[rev-vdW-DF2] F in place of one W atom 1.5 Å below the W(100) surface, F relaxes off the site (remark: metastable, as a structure with a displaced host atom lies over 1 eV lower): signed vertical distance of F above the clean slab's top atoms = -2.60 Å, Δr(F) relative to the lattice site = 1.13 Å, shortest F–W distance = 2.16 Å, q_Bader(F) = -0.80 e, maximum displacement of the host atoms = 0.74 Å
[rev-vdW-DF2] single F-for-Si substitution 4.6 Å deep in the Si/Ti-terminated C54-TiSi2(131) slab, c > b > a cell setting: signed vertical distance of F above the clean slab's top atoms = -4.61 Å, Δr(F) relative to the lattice site = 0.57 Å, shortest F–Ti distance = 2.05 Å, q_Bader(F) = -0.79 e, maximum displacement of the host atoms = 0.24 Å